{"formula": "(100) MoRu₄Al₃ surface", "sg": "I4/mmm, tetragonal", "case": "4.2 Å film", "xc": "HISS", "calculated band gap [eV]": 0.00}
{"formula": "AuAg₄Sn", "case": "slab cut parallel to the (010) plane, about 9 Å thick (on the ordered crystal's own axes)", "xc": "DFT-HSE06", "calculated band gap [eV]": 0.00}
{"formula": "(110) Ag₄CuIn surface", "sg": "P4/mmm, tetragonal", "case": "6.3 Å film", "xc": "HISS", "calculated band gap [eV]": 0.00}
{"formula": "AgMnO₄", "sg": "P2₁/c, monoclinic", "xc": "vdW-DF2", "calculated band gap [eV]": 0.61}
{"formula": "(100) Mn₂Ni₄Zn₃ surface", "sg": "C2/m, monoclinic", "case": "11.2 Å film", "xc": "DFT (LDA)", "calculated band gap [eV]": 0.00}
{"formula": "(10-10) LaScNiP₂ surface", "sg": "P6₃mc, hexagonal", "case": "6.9 Å film", "xc": "HISS+SOC", "calculated band gap [eV]": 0.00}
{"formula": "AgAu₂VSe₄", "sg": "P-42m, tetragonal", "xc": "SCAN+rVV10", "calculated band gap [eV]": 0.56}
{"formula": "YMo₄Cu₃O₁₂", "sg": "Im-3, cubic", "xc": "DFT-HSE06", "calculated band gap [eV]": 0.00}
{"formula": "Ag₄Cu", "sg": "Cmcm, orthorhombic", "xc": "DFT-HSE06", "calculated band gap [eV]": 0.00}
{"formula": "(100) SrAg₅Se₄ surface", "sg": "Immm, orthorhombic", "case": "6.3 Å film", "xc": "DFT-HSE06", "calculated band gap [eV]": 0.00}
{"formula": "(11-20) Cu₂FeAlO₄ surface", "sg": "P-3m1, trigonal", "case": "4.2 Å film", "xc": "DFT-HSE06", "remark": "doubtful: the result may owe much to the strain of another method's geometry", "calculated band gap [eV]": 1.09}
{"formula": "ZnIn₂Se₄", "sg": "P3m1, trigonal", "case": "two-dimensional crystal, 1 layer", "experiment": "bulk ZnIn2Se4 (phase not stated): band gap 1.82 eV (single crystal, photoelectric measurements)", "xc": "r2SCAN+rVV10", "calculated band gap [eV]": 0.00}
{"formula": "(010) ordered CdS₀.₅Te₀.₅ surface", "sg": "Pmc2₁, orthorhombic", "case": "22.5 Å film", "xc": "HISS+SOC", "calculated band gap [eV]": 1.69}
{"formula": "(110) MgSc₃Zn surface", "sg": "Cmcm, orthorhombic", "case": "9.1 Å film", "xc": "DFT-r2SCAN", "calculated band gap [eV]": 0.00}
{"formula": "(110) SrNiIn₄ surface", "sg": "Cmcm, orthorhombic", "case": "8.6 Å film", "xc": "DFT-PBEsol", "calculated band gap [eV]": 0.00}
{"formula": "La4Au6CuAgAl8", "sg": "I-42m", "xc": "DFT-PBEsol", "calculated band gap [eV]": 0.00}
{"formula": "MgHfBi", "case": "(100) film, about 11 Å thick ({110} on the underlying tetragonal axes), with Cd for the outermost Mg", "xc": "optPBE-vdW", "calculated band gap [eV]": 0.00}
{"formula": "(11-20) Pd₂Ni₂AgIn₅ surface", "sg": "P3m1, trigonal", "case": "8.8 Å film", "xc": "DFT-r2SCAN", "calculated band gap [eV]": 0.00}
{"formula": "AlB2P2As", "sg": "C2", "case": "(100) surface, 5.1 Å film", "xc": "DFT-HSE06", "calculated band gap [eV]": 0.74}
{"formula": "Fe5CoPd2Pt2", "sg": "Pmm2", "xc": "PBEsol+DMFT", "calculated band gap [eV]": 0.00}
{"formula": "LaGaTeSe", "sg": "Pm, monoclinic", "xc": "DD-r2SCANH", "calculated band gap [eV]": 1.91}
{"formula": "Hf₂NiSi₂", "sg": "P4/mbm, tetragonal", "xc": "DFT-r2SCAN", "calculated band gap [eV]": 0.00}
{"formula": "TaNb₂WC₄", "sg": "R3m, rhombohedral", "xc": "r2SCAN+SOC", "calculated band gap [eV]": 0.00}
{"formula": "(110) Ag₅Ga₄ surface", "sg": "I4/mmm, tetragonal", "case": "21.0 Å film", "xc": "GAM", "calculated band gap [eV]": 0.00}